Simulation summary

DFT (r2SCAN) gives a N-for-O substitution in rhombohedral barium metatitanate a shortest N–O bond length, q = +5 of 1.26 Å, a displacement of N from the lattice site in charge state +5 of 1.09 Å, a shortest N–O bond length, q = +4 of 1.33 Å, a displacement of N from the lattice site in charge state +4 of 1.57 Å, a shortest N–O bond length, q = +3 of 1.42 Å and a displacement of N from the lattice site in charge state +3 of 1.46 Å.